Computed values

PBEsol predicts that Co₂CuAl (No. 69) (remark: doubtful: it relaxed to a cell whose proportions differ from the given one's by over 8%) has a D(E) averaged from about 0.4 eV below to about 0.4 eV above EF of 1.246 states/eV per atom, a near-EF spin polarization of -66.75 % and a maximum local spin moment of 1.025 μB.
LDA predicts that Pt₂SO (No. 69) has a D(E) averaged from about 0.4 eV below to about 0.4 eV above EF of 0.220 states/eV per atom.
rev-vdW-DF2 gives AlInGaBSb₄ (No. 6) a D(E) averaged from about 0.4 eV below to about 0.4 eV above EF of 0.074 states/eV per atom.
r²SCAN gives Ag₂Au₂SnSb (No. 99) a D(E) averaged from about 0.4 eV below to about 0.4 eV above EF of 0.305 states/eV per atom and a highest zone-center phonon frequency of the computed cell of 139.3 cm-1.
LDA gives SrCuO₂ (No. 65) a D(E) averaged from about 0.4 eV below to about 0.4 eV above EF of 0.237 states/eV per atom.
r²SCAN gives Ca₂HfZrP₄ (No. 10) a D(E) averaged from about 0.4 eV below to about 0.4 eV above EF of 0.123 states/eV per atom and a highest zone-center phonon frequency of the computed cell of 335.4 cm-1.
HSE06+D3(BJ) gives TaPt₂S₃Se₃ (No. 8) a D(E) averaged from about 0.4 eV below to about 0.4 eV above EF of 0.314 states/eV per atom.
LDA gives VSe2 (R-3m) a D(E) averaged from about 0.4 eV below to about 0.4 eV above EF of 0.653 states/eV per atom and a maximum local spin moment of 0.000 μB.
HISS gives Ti₂TaNbCu₈ (No. 12) a D(E) averaged from about 0.4 eV below to about 0.4 eV above EF of 0.309 states/eV per atom and a mixing enthalpy with respect to Immm TiNbCu₄ and Immm TiTaCu₄ of 0.335 meV atom⁻¹.
vdW-DF-C09 gives ZrTiCl₄F₂ (No. 139) a D(E) averaged from about 0.4 eV below to about 0.4 eV above EF of 0.474 states/eV per atom, a near-EF spin polarization of 65.81 % and a maximum local spin moment of 1.415 μB.
rVV10 gives 1T-TiSe₂ (No. 164) a D(E) averaged from about 0.4 eV below to about 0.4 eV above EF of 0.399 states/eV per atom and a highest zone-center phonon frequency of the computed cell of 282.6 cm-1.
r²SCAN gives W₂CoRu₅ (No. 139) a D(E) averaged from about 0.4 eV below to about 0.4 eV above EF of 0.837 states/eV per atom and a highest zone-center phonon frequency of the computed cell of 268.1 cm-1.
vdW-DF3-opt1 predicts that ZrTi₂N₃ (No. 123) has a D(E) averaged from about 0.4 eV below to about 0.4 eV above EF of 0.408 states/eV per atom.
HSE06 predicts that Hf₂TiZr₆Ag₃ (No. 65) has a D(E) averaged from about 0.4 eV below to about 0.4 eV above EF of 0.684 states/eV per atom, a highest zone-center phonon frequency of the computed cell of 212.7 cm-1 and a mixing enthalpy with respect to P4/mmm HfZr₂Ag and P4/mmm TiZr₂Ag of 7.246 meV atom⁻¹.
r2SCAN+D3(BJ)-ATM gives TaRh₂ (No. 11) a D(E) averaged from about 0.4 eV below to about 0.4 eV above EF of 0.618 states/eV per atom.
HSE06 predicts that InSb-IV (No. 63) (+2.4% uniaxial strain along [001], other dimensions held) has a D(E) averaged from about 0.4 eV below to about 0.4 eV above EF of 0.323 states/eV per atom.
PBEsol+SOC predicts that TiS (P63/mmc) has a D(E) averaged from about 0.4 eV below to about 0.4 eV above EF of 0.626 states/eV per atom.
HSEsol predicts that 1T-VTe2 (P-3m1) has a D(E) averaged from about 0.4 eV below to about 0.4 eV above EF of 0.399 states/eV per atom, a near-EF spin polarization of 38.55 % and a maximum local spin moment of 1.873 μB.
LDA gives YMoO₃ (No. 62) (+2.4% uniaxial strain along [001]) (remark: not the ground state) a D(E) averaged from about 0.4 eV below to about 0.4 eV above EF of 0.646 states/eV per atom, a near-EF spin polarization of 13.23 % and a maximum local spin moment of 0.970 μB.
mBEEF gives BaPtSi₃ (No. 107) a D(E) averaged from about 0.4 eV below to about 0.4 eV above EF of 0.317 states/eV per atom.
PBEsol predicts that ZrScRu₂Co₄C₂ (No. 139) has a D(E) averaged from about 0.4 eV below to about 0.4 eV above EF of 0.535 states/eV per atom, a near-EF spin polarization of -16.38 %, an arithmetic mean of the Voigt and Reuss shear moduli of 120.8 GPa, a Young's modulus E in the Hill approximation of 312.3 GPa, a highest zone-center phonon frequency of the computed cell of 792.6 cm-1 and a maximum local spin moment of 0.271 μB.
AM05 gives MnZn12 (Im-3) a D(E) averaged from about 0.4 eV below to about 0.4 eV above EF of 0.409 states/eV per atom, a near-EF spin polarization of -10.13 % and a maximum local spin moment of 2.301 μB.
WC gives Hf₄AlPb (No. 97) a D(E) averaged from about 0.4 eV below to about 0.4 eV above EF of 0.724 states/eV per atom.
r²SCAN predicts that HfTaIn₄ (No. 123) has a D(E) averaged from about 0.4 eV below to about 0.4 eV above EF of 0.450 states/eV per atom, a highest zone-center phonon frequency of the computed cell of 171.0 cm-1 and a mixing enthalpy with respect to P4/mmm HfIn₂ and P4/mmm TaIn₂ of -5.206 meV atom⁻¹.